{"compound": "NaSbTeO6", "space_group": "R3", "method": "r2SCAN meta-GGA", "ρ [g/cm3]": 4.66, "cohesion energy [eV/atom]": 3.97}
{"compound": "LuAl", "space_group": "Pm-3m, No. 221", "method": "r2SCAN meta-GGA", "ρ [g/cm3]": 7.88, "E_hull (compound itself excluded from the hull) [meV/atom]": 31, "cohesion energy [eV/atom]": 4.38, "DOS(E_F) [per eV per atom]": 0.37}